Crystal  Functional  Remark  E_f [eV/atom]
double perovskite Cs2InBiCl6  PBE+D3(BJ)  doubtful: it includes the strain energy of another functional's geometry  -1.54